Experiment gives unstrained ZrO2 (tetragonal, P42/nmc) a = 3.601, c = 5.174 Å (298 K, in oxidized Zr(Cr0.4Fe0.6)2 powder, XRD Rietveld) and a density of 6.16 g/cm³. According to DFT-PBEsol, ZrO2 in P42/nmc (+1% uniaxial strain along [100]) has a lattice constant c of 5.172 Å, a ρ_calc of 6.125 g/cm3, an average distance from each atom to its closest neighbor of 2.076 Å, a shortest O–X distance (X in the first shell) of 2.071 Å, a maximum distance from O to its first-shell neighbors of 2.086 Å and an average transverse strain of -0.329 %.